ScPt5As in P4/mmm, tetragonal / r²SCAN / average DOS within approximately ±0.2 eV of the Fermi level 0.226 states/eV per atom / G_Hill 76.22 GPa / VRH Young's modulus 203.7 GPa / elastic modulus C11 295.8 GPa / elastic modulus C12 173.1 GPa / elastic modulus C13 159.9 GPa